First-principles data

ZrWSnS$_{6}$ (P3m1, No. 156) was studied in r2SCAN+rVV10, where its density equals 5.112 g/cm³, its mean distance to the nearest neighbour equals 2.515 Å, its lattice constant a equals 3.535 Å, its lattice constant c equals 17.59 Å and its mean distance from the W site to its 6 nearest neighbours equals 2.470 Å.

ZrPdAuTl (F-43m) was studied in HSE06, where its volume equals 18.9 Å³ per atom.

Within HSE06, Au$_{3}$NiSn$_{3}$ (R-3, No. 148) is found to have a formation energy of 0.00 eV per atom.

p-chloranil (C$_{6}$Cl$_{4}$O$_{2}$) (at 1.5 GPa) was studied in DD-PBE0, where its computed band gap equals 3.21 eV.